Computed values

Formula	Symmetry	Case	Method	Near-Fermi-level density of states (DOS, window half-width ≈ 0.4 eV) [states/eV per atom]	Spin polarization near the Fermi level [%]	Maximum local spin moment [μB]	Strain energy [meV atom⁻¹]	Longitudinal stress in uniaxial tension (+) or compression (−) [GPa]
Cu<sub>4</sub>Li<sub>3</sub>NbO<sub>8</sub>	C2/m	+2.4% uniaxial strain parallel to [001]	PBEsol	0.253	4.54	0.528	2.372	3.394